{"compound": "Ta3W2Ru(110)", "space_group": "P4/mmm", "system": "6.8 Å film", "method": "HSE", "work function [eV]": 4.77}
{"compound": "Ir5Rh4", "space_group": "I4/mmm", "system": "(100) surface, 8.1 Å film", "method": "GGA-PBEsol", "work function [eV]": 4.83}
{"compound": "NbWMo4(010)", "space_group": "Cmm2", "system": "4.5 Å film", "method": "HSE", "work function [eV]": 4.55}
{"compound": "Ti3WIr2", "system": "(110) film, about 9 Å thick ({110} on the underlying cubic axes), with Co for the outermost Ir", "method": "HSE03", "work function [eV]": 4.40}